DFT results

| Compound | Space group | Case | Theory | Result |
|---|---|---|---|---|
| Cu2MgSiSe3S | Cm | P on Se's site | r²SCAN, against HSE06's band edges | acceptor ionisation energy (EA − EV) 0.86 eV; min(ET − EV, EC − ET) for the deepest defect level 0.86 eV |
| scandia | No. 167 | strontium-on-scandium substitution | r²SCAN, against HSE06's band edges | acceptor ionisation energy (EA − EV) 1.24 eV; defect luminescence band maximum 3.58 eV; defect capture barrier Eb (classical) 2.64 eV |
| Rb4SnO3 | No. 61 | krypton-on-rubidium substitution | r²SCAN+rVV10, against HSE06's band edges | acceptor ionisation energy (EA − EV) 0.86 eV; min(ET − EV, EC − ET) for the deepest defect level 0.86 eV |
| MgCd3S4 | P-43m | P on S's site | r²SCAN+rVV10, against HSE06's band edges | acceptor ionisation energy (EA − EV) 1.24 eV; min(ET − EV, EC − ET) for the deepest defect level 1.24 eV |